Simulation summary

| compound | case | functional | remark | distance between Rh and the closest atom [Å] |
|---|---|---|---|---|
| amorphous SiO$_{2}$ with one OH group to six Si, containing one interstitial Rh atom | total cell charge +1, mean over cells of the lowest-energy site | r2SCAN | this method missed its lab check; the glass is a bond-switching model | 2.28 |